Calculated properties

HSE06 run on wurtzite AlN, complex formed by a C atom occupying a N lattice site and a Zn atom occupying an Al lattice site (C_N–Zn_Al), charge -1, spin 1/2, about C3v symmetry, nucleus: Zn with 3 N at 2.00 Å and 1 C at 2.12 Å, part of the defect, 2.12 Å from the atom with the most spin (remark: the isotropic part lacks core polarization) finished: smallest-magnitude principal value of the ⁶⁷Zn hyperfine tensor = -4.07 MHz, middle ⁶⁷Zn A-tensor principal value (ordered by magnitude) = -4.07 MHz, principal component of A(⁶⁷Zn) with the largest absolute value = 38.7 MHz
LAK on r²SCAN geometries run on amorphous gallium-zinc oxide (1:2 Ga:Zn), O vacancy holding one H (charge 0; as H on metal; the missing O was bonded to 2 Ga and 1 Zn; nearest metals Zn at 1.7 Å, Ga at 2.1 Å, Ga at 2.1 Å, Ga at 3.4 Å and Zn at 3.4 Å) (remark: not checked against measurements; a learned potential made the glass; it may ionize in a larger cell; this form is never the stable one in HSE06) finished: root-mean-square width of the entire electron spin resonance spectrum arising from indium, gallium and hydrogen hyperfine interactions = 135.9 mT, standard deviation σ of the entire In, Ga and H hyperfine pattern in ESR after removing the nucleus with the largest contribution = 14.8 mT, spin participation number divided by the number of atoms in the cell (N ≈ 160) = 0.035
rev-vdW-DF2//r²SCAN+rVV10 run on hydroxylated monoclinic HfO2(-111), with 2.3 terminal OH and 2.3 bridging OH per nm², reaction O-H* + AlBr3 → O-AlBr2* + HBr (first ligand exchange), 1.31 nm² cell (remark: not checked against measurements; other bonds change too; that state lies past the path's highest saddle) finished: binding energy of the reactant to the surface (negative if bound) = -2.91 eV
r2SCAN run on amorphous gallium-zinc oxide (5:1 Ga:Zn), Ga atom (with a share of the trapped electrons; neighbours O at 1.84, 1.89 and 1.92 Å; nearest metal Ga at 2.38 Å; 2.28 Å from the defect) at interstitial H (charge -1; as a hydroxyl; nearest metals Ga at 2.3 Å, Ga at 2.4 Å, Ga at 2.6 Å, Ga at 2.7 Å and Zn at 3.1 Å) (remark: not checked against measurements; a learned potential made the glass; metals trap two of the electrons; without the cell's charged background, about 0.2 eV higher per unit of positive charge; with the core hole its sign may differ) finished: Ga 1s binding energy shift without final-state effects, relative to the Ga average in the defect-free film = -0.27 eV, initial-state chemical shift of the Ga 1s XPS binding energy from the same atom's defect-free value = 0.01 eV
RPBE//rev-vdW-DF2 run on reaction AlH3(N(CH3)3)* → AlH2(N(CH3)3)* + H* on Al-terminated Al3Ta(110) precovered with 7.2 Cl per nm², surface cell area 1.4 nm² (remark: the layer has a lower arrangement that the search missed; the surface itself rearranges; may include a further rebuilding of the surface) finished: TS energy vs. gas-phase reactant = 0.04 eV
r2SCAN run on amorphous indium-gallium oxide (1:5 In:Ga), Ga atom (bonded to 5 O; 3.69 Å from the defect) at an O vacancy (charge +2; the missing O was bonded to 3 Ga; nearest metals Ga at 1.8 Å, Ga at 1.9 Å, Ga at 3.3 Å, Ga at 3.5 Å and Ga at 3.6 Å) (remark: such values missed their lab check; a learned potential made the glass; includes a lasting rearrangement of the glass) finished: ⁷¹Ga C_Q = 21.8 MHz, quadrupole asymmetry parameter η = 0.32
optB88-vdW//rev-vdW-DF2 run on CH2 adsorbed on the Rh(111) surface precovered with 11.9 × 10^14 F atoms/cm², surface cell area 1.01 nm² (remark: the same calculation in rev-vdW-DF2 missed its lab check on clean surfaces) finished: formation energy (reference species: CH4(g), H2(g)) = 1.08 eV, adsorption energy penalty vs. the clean surface (positive = weaker binding) = 0.33 eV
r²SCAN+rVV10 run on substitutional Ru on the Te site in freestanding 2H-MoTe2 monolayer (remark: a lower bound, as the guest's own compounds aren't counted; not checked against measurements) finished: zero-charge defect formation energy, molybdenum-rich growth conditions, bulk hcp Ru as reference phase = 3.35 eV, zero-charge defect formation energy, tellurium-rich growth conditions, bulk hcp Ru as reference phase = 3.69 eV
RPBE on rescaled rev-vdW-DF2 geometries run on migration of the F atom deeper into NiAl at its Al-terminated (100) surface, 1.5 F atoms/nm², from the lowest-energy site within 2.15 Å below the surface to the lowest-energy site at a depth of 2.15–4.3 Å (remark: not checked against measurements) finished: effective barrier for the overall process, ZPE not included = 1.01 eV
r2SCAN run on amorphous indium-gallium oxide (1:2 In:Ga), O atom (bonded to 2 In and 2 Ga; 3.35 Å from the defect) at an O vacancy (charge +2; the missing O was bonded to 1 In and 2 Ga; nearest metals Ga at 2.1 Å, In at 2.1 Å, Ga at 2.2 Å, Ga at 2.6 Å and Ga at 3.4 Å) (remark: such values missed their lab check; a learned potential made the glass) finished: ¹⁷O quadrupole coupling constant (C_Q) = -3.69 MHz, quadrupole asymmetry parameter η = 0.68
rev-vdW-DF2 run on bare rutile TiO2(110), ordered monolayer of the carboxylic acid C12H24O3 (R-COOH → RCOO* + H*, R = 11-hydroxyundecyl, H* on a surface anion), 3.49 molecules/nm², 2 per cell (remark: not checked against measurements; sensitive to the slab's thickness) finished: average reaction energy per adsorbate (uncoated surface and gas as reference, negative = favourable) = -2.55 eV, ΔE_rxn per unit area (vs uncoated surface + gas, negative if exothermic) = -8.9 eV/nm²
PBEsol + dilute-defect thermodynamics run on WSi2 in I4/mmm, 0.2 at.% Si-rich (remark: the same calculation in r2SCAN missed its lab check on diffusion in compounds; may not be converged with the cell's size) finished: Q_eff (Si vacancy, ∥ c, 300 °C), formation plus migration = 4.20 eV, Q_eff (W vacancy, ∥ c, 300 °C), formation plus migration = 7.48 eV, effective activation energy of Si interstitial diffusion along the c axis at 300 °C (formation + migration) = 7.23 eV
HSE06 run on an O vacancy with added NH near the interface of amorphous SiO2 on β-Ga2O3(-201), 1.0 Å into the β-Ga2O3 from interface 1 (remark: one site in one model; a metastable level; the passivant doesn't stay bonded at the defect; includes a wider rearrangement of the stack; an unsure charge correction; this method missed its lab check) finished: (+6/+5) charge transition level above the VBM of β-Ga2O3 = 1.83 eV, (+5/+4) charge transition level above the VBM of β-Ga2O3 = 3.66 eV
RPBE on rescaled r²SCAN geometries run on NbP in I41md, freestanding (112) thin film (t = 0.66 nm), asymmetric slab of 6 atomic layers, ordered O adlayer of 3.4 atoms/nm² on the Nb-terminated top surface, T = 300 K, transport along [11-1] (remark: not checked against measurements; for the clean film: functionals differ widely on its moments) finished: ballistic conductance ratio G/G_clean (same crystallographic direction) = 0.602
r2SCAN run on heavily silicon-doped AlSb (F-43m, 1.1×10²¹ dopant atoms/cm³ on 6.25% of the antimony sites), regular array of uncharged dopant atoms, r2SCAN+rVV10-optimized cell of the undoped host, spin-orbit effects omitted (remark: not checked against measurements) finished: E_V − E_F (undoped host with the same number of holes in jellium) = 0.271 eV
r²SCAN+rVV10//rev-vdW-DF2 run on HCl* → Cl* + H* on CoAl(110) (Al/Co-terminated) with 7.7 Cl/nm² preadsorbed, surface cell area 0.91 nm² (remark: the same calculation in rev-vdW-DF2 missed its lab check on clean surfaces' barriers; the saddle is mainly another motion than the bond's breaking; the slab's lower magnetic state isn't used) finished: forward activation barrier from the adsorbed reactant = 0.36 eV, reverse activation barrier from the separately adsorbed products = 1.72 eV